| Crystal | Space group | System | Functional | Remark | Result |
|---|---|---|---|---|---|
| tetragonal MnCuZn$_6$ | P4/mmm, no. 123 | (001) biaxial strain, ε = +2% | PBEsol+SOC | - | magnetic moment per atom 0.39 μB per atom |
| cubic SrBaAgBi | F-43m, no. 216 | - | PET-OMAD-S (machine-learned potential) | - | B$_0$ 31 GPa |
| Sc2Te | P-3m1 | - | MS-PBEl | - | electronic DOS in a window of about ±0.2 eV centered on the Fermi energy 1.504 states/eV per atom; mean magnitude of the group velocity on the Fermi surface 1.946 10⁵ m/s |
| tetragonal Ta$_2$NbPt | P4/mmm, no. 123 | - | r2SCAN-L | - | atomic volume 17.3 Å3/atom |
| tetragonal La$_2$InGe | P4/mmm, no. 123 | - | DFT-PBEsol | - | B$_0$ 61 GPa |
| orthorhombic Ga$_4$NPAs$_2$ | Amm2, no. 38 | - | DFT-r2SCAN | without LO-TO splitting | ω$_{max}$(Γ) 485 1/cm |
| Hf3ZrGe4Sb4 | I4mm | - | DFT-PBEsol | - | wavenumber of the lowest-lying optical phonon at the Brillouin zone centre (negative if imaginary) 88.18 1/cm |
| orthorhombic Al$_3$B$_2$As$_5$ | Imm2, no. 44 | (100) biaxial strain, ε = -1.5% | DFT-HSE06 | - | longest As–X distance (X = first-shell neighbor) 2.424 angstrom; lattice strain perpendicular to the (100) planes 0.781 % |
| ZrV4W | F-43m | - | OFR2 | - | electronic DOS in a window of about ±0.2 eV centered on the Fermi energy 1.479 states/eV per atom |
| rhombohedral Zr$_3$N$_4$ | R-3m, no. 166 | - | PET-OMAD-S (machine-learned potential) | - | wavenumber of the lowest-lying optical phonon at the Brillouin zone centre (negative if imaginary) 88.14 1/cm |
| trigonal Ru$_3$Cu$_2$Ag | P3m1, no. 156 | at the lattice parameters of Ru$_3$Ir$_2$Ag | MGGAC | - | electronic DOS in a window of about ±0.2 eV centered on the Fermi energy 0.721 states/eV per atom; spin polarization near E$_F$ -11.58 %; largest local spin magnetic moment μ$_{spin}$ 1.228 μ_B |
| orthorhombic ordered KAuSe$_{1.5}$S$_{0.5}$ | Amm2, no. 38 | - | DFT-HSE06 | doubtful: it includes the strain energy of another functional's geometry | enthalpy of mixing ΔH$_{mix}$ from the P4/mbm end members KAuSe$_2$ and KAuS$_2$ 4.382 meV/atom |
| rhombohedral Al$_2$NP | R3m, no. 160 | (0001) biaxial strain, ε = -3% | DFT-HSE06 | - | theoretical band-gap energy 0.00 eV |
| monoclinic MgVI$_3$Br | C2/m, no. 12 | - | r2SCAN+D3(BJ) | - | average nearest-neighbor distance around I (CN = 3) 2.862 angstrom; average nearest-neighbor distance around Br (CN = 3) 2.713 angstrom |
| cubic Nb$_2$MoIr | Fm-3m, no. 225 | - | DFT-PBEsol | - | atomic volume 16.0 Å3/atom |
| rhombohedral CsRbHCl | R3m, no. 160 | - | MS-PBEl | doubtful | hole effective mass (harmonic mean over directions) 8.386 m₀ |
| cubic ScHfIrRh | F-43m, no. 216 | - | BLYP+SOC | - | atomic volume 18.0 Å3/atom |
| trigonal Ba$_3$SrNb$_2$O$_9$ | P-3m1, no. 164 | (0001) biaxial strain, ε = -1.2% | MS-PBEl | - | theoretical band-gap energy 3.39 eV |
| orthorhombic Ti$_2$NbAl$_3$ | Cmmm, no. 65 | - | PBEsol+DMFT | - | maximum long-time d-shell magnetic moment in the paramagnetic phase 0.224 μ_B; maximum equal-time d-shell moment 1.723 μ_B; m*/m$_{band}$ 1.208 |
| rhombohedral InAlO$_3$ | R3c, no. 161 | - | DFT-r2SCAN | - | hole effective mass (harmonic mean over directions) 2.754 m₀ |
| Ba2LaRuO6 | P-1, triclinic | (100) biaxial strain, ε = +0.5% | r2SCAN+rVV10 | not the ground state | magnetic moment per atom 0.30 μB per atom |
| trigonal Mg$_2$CdP$_2$ | P3m1, no. 156 | - | PET-OMat-S (machine-learned potential) | - | wavenumber of the lowest-lying optical phonon at the Brillouin zone centre (negative if imaginary) 107.7 1/cm; lattice thermal conductivity (κ$_{xx}$ + κ$_{yy}$ + κ$_{zz}$)/3 at 300 K 1.196 W m⁻¹ K⁻¹; κ$_L$ (⊥ c, 300 K) 1.182 W m⁻¹ K⁻¹; lattice thermal conductivity in the c direction at 300 K 1.225 W m⁻¹ K⁻¹; direction-averaged lattice contribution to the thermal conductivity at 300 K with every element isotopically pure 1.200 W m⁻¹ K⁻¹ |
| tetragonal Zr$_3$Te$_2$ | I4/mmm, no. 139 | - | r2SCAN+rVV10 | doubtful: it includes the strain energy of another functional's geometry | formation energy from the elements -0.86 eV atom⁻¹ |
| monoclinic SrZnF$_5$ | C2/c, no. 15 | - | DFT-PBEsol | - | formation energy from the elements -2.62 eV atom⁻¹ |